compound  system  method  remark  ΔH_298K for the reaction [eV]
reaction 1/2 [Al(N(CH3)2)3]2(g) + 1/2 [Cu(Me-amd)]2(g) → Cu(s) + Al(N(CH3)2)2(Me-amd)(g) + CH3NCH2(g) + 1/2 H2(g)  Me-amd: N,N'-dimethylacetamidinate  ωB97M(2) with measured sublimation enthalpies  the same calculation in ωB97M-V missed its lab check  0.87
reaction Ru(C2H5)Cp(CO)2(g) + 14 H2O(g) → Ru(s) + 7 CO2(g) + 2 CO(g) + 19 H2(g)  -  ωB97M-V with measured sublimation enthalpies  this method missed its lab check  6.51